Computed values

r²SCAN on HSE06 geometries gives the Ca-Li pair ($\mathrm{Ca_{Ga}}$–$\mathrm{Li_{Ga}}$) in monoclinic gallium sesquioxide (charge 0, spin 1/2, on the Ga site with 4 O at a mean 1.84 Å and the Ga site with 6 O at a mean 2.00 Å, about C1 symmetry, nucleus: Ga with 4 O at 1.79 to 2.00 Å, 2.77 Å from the atom with the most spin) (remark: the isotropic part lacks core polarization; in a test radical the isotropic part was over 25% off the all-electron value) an A$_{iso}$(⁶⁹Ga) of -35.2 MHz and an anisotropic part (A∥ − a$_{iso}$)/2 of the ⁶⁹Ga hyperfine interaction of 1.45 MHz.